Computed values

With HSE06, we obtain for an O vacancy with added F near the interface of amorphous HfO2 on amorphous SiO2 (2.7 Å into the amorphous HfO2 from interface 1) (remark: one site in one model; a metastable level; the glass itself may hold the carrier; includes a wider rearrangement of the stack; this method missed its lab check) a 0/-1 trap level above the valence band edge of amorphous HfO2 of 4.72 eV.